Simulation summary

Calculations on monoclinic Ba2ULi2S5 (C2/m) with GGA-PBEsol yield a ρ_calc of 4.876 g/cm³, a mean nearest-neighbour distance of 2.561 angstrom, a unit-cell edge length a of 13.56 angstrom, a b-axis lattice constant of 4.092 angstrom, a lattice parameter c of 9.618 angstrom and a β (conventional cell) of 118.8 degrees.